Task: estimate the DFT (LDA) result for the (110) surface of CoNiAl2 [P4/mmm] (11.9 Å film).
Answer: density of states within about 0.2 eV of the Fermi level 0.569 states/eV per atom

Task: estimate the PBE+D3(BJ) result for a two-dimensional crystal of hexagonal ReSTe [P63mc] (number of layers: 1).
Answer: density of states within about 0.2 eV of the Fermi level 0.751 states/eV per atom

Q: What does DFT-PBE give for the tetragonal Zr2Ag (001) surface [I4/mmm] (11.9 Å slab)?
A: The density of states within about 0.2 eV of the Fermi level is 1.294 states/eV per atom.

Q: What does DFT-PBE give for the orthorhombic FeCo4 (001) surface [Immm] (18.9 Å slab)?
A: The density of states within about 0.2 eV of the Fermi level is 1.036 states/eV per atom, the spin polarisation near the Fermi level is -68.91 % and the largest spin moment on one atom is 2.615 μB.

Q: What does DFT-PBEsol give for rhombohedral Ba2N [R-3m]?
A: The density of states within about 0.2 eV of the Fermi level is 0.663 states/eV per atom and the mean Fermi velocity is 2.780 10⁵ m/s.

Q: What does vdW-DF-cx give for orthorhombic LaNiC2 [Amm2]?
A: The density of states within about 0.2 eV of the Fermi level is 0.528 states/eV per atom and the mean Fermi velocity is 2.889 10⁵ m/s.

Task: estimate the DFT-r2SCAN result for the (100) surface of MoGaAs [I4mm] (8.2 Å film).
Answer: density of states within about 0.2 eV of the Fermi level 0.561 states/eV per atom

Task: estimate the DFT (LDA) result for the (11-20) surface of trigonal BaSi2 [P-3m1] (4.0 Å film).
Answer: density of states within about 0.2 eV of the Fermi level 0.441 states/eV per atom

Task: estimate the DFT-PBE result for the anti-CdI2-type Ag2F (11-20) surface (4.4 Å slab).
Answer: density of states within about 0.2 eV of the Fermi level 0.230 states/eV per atom

Task: estimate the DFT-PBEsol result for the (001) surface of rock-salt ZrN [Fm-3m] (13.7 Å film).
Answer: density of states within about 0.2 eV of the Fermi level 0.298 states/eV per atom

Task: estimate the PW91 result for the tetragonal InBi (100) surface [P4/nmm] (12.4 Å slab).
Answer: density of states within about 0.2 eV of the Fermi level 0.567 states/eV per atom

Task: estimate the DFT-PBE result for MoB4 [Immm].
Answer: density of states within about 0.2 eV of the Fermi level 0.081 states/eV per atom

Task: estimate the DFT-PBEsol result for the monoclinic Ta3Ge5Si (001) surface [C2] (6.8 Å slab).
Answer: density of states within about 0.2 eV of the Fermi level 0.684 states/eV per atom

Q: What does vdW-DF-cx give for the orthorhombic Fe3Ni2 (001) surface [Immm] (6.7 Å slab)?
A: The density of states within about 0.2 eV of the Fermi level is 1.035 states/eV per atom, the spin polarisation near the Fermi level is -64.35 % and the largest spin moment on one atom is 2.595 μB.

Task: estimate the DFT (LDA) result for a film with its surfaces parallel to the (100) planes of Al2Cu (about 13 Å thick, with iridium in place of the outermost copper).
Answer: density of states within about 0.2 eV of the Fermi level 0.390 states/eV per atom

Task: estimate the vdW-DF result for a two-dimensional crystal of monoclinic MoSn2S6 [C2/m] (number of layers: 1).
Answer: density of states within about 0.2 eV of the Fermi level 0.452 states/eV per atom, spin polarisation near the Fermi level 46.95 % and largest spin moment on one atom 0.765 μB

Task: estimate the PBE+D3(BJ) result for a two-dimensional crystal of 1T'-MoTe2 (number of layers: 1) (remark: doubtful).
Answer: density of states within about 0.2 eV of the Fermi level 0.255 states/eV per atom

Task: estimate the DFT-PBE result for bcc Fe.
Answer: density of states within about 0.2 eV of the Fermi level 0.968 states/eV per atom, mean Fermi velocity 3.954 10⁵ m/s, spin polarisation near the Fermi level 45.98 % and largest spin moment on one atom 2.191 μB
In the lab, it shows an ordered moment of 2.18 μB (for Fe, net of 3d and 4s parts, neutron diffraction).

Task: estimate the DFT (LDA) result for a sheet of MoVTe4 [Pmma] (1 layer).
Answer: density of states within about 0.2 eV of the Fermi level 0.686 states/eV per atom

Task: estimate the DFT-PBEsol result for a film with its surfaces parallel to the (0001) planes of Au2Ag (≈14-Å-thick layer, film plane {111} in the underlying cubic frame).
Answer: density of states within about 0.2 eV of the Fermi level 0.278 states/eV per atom

Task: estimate the DFT-PBEsol result for the Heusler Co2FeSi (110) surface (3.9 Å slab).
Answer: density of states within about 0.2 eV of the Fermi level 0.813 states/eV per atom, spin polarisation near the Fermi level -27.63 % and largest spin moment on one atom 2.846 μB

Q: What does DFT-r2SCAN give for the monoclinic Pt3Ag2 (001) surface [C2/m] (4.5 Å slab)?
A: The density of states within about 0.2 eV of the Fermi level is 0.827 states/eV per atom.

Q: What does LDA+SOC give for a two-dimensional crystal of monoclinic MoReS4 [Pm] (thickness of 2 layers)?
A: The density of states within about 0.2 eV of the Fermi level is 0.482 states/eV per atom.

Task: estimate the optB88-vdW result for the rhombohedral Zr2CN (11-20) surface [R-3m] (9.8 Å slab).
Answer: density of states within about 0.2 eV of the Fermi level 0.419 states/eV per atom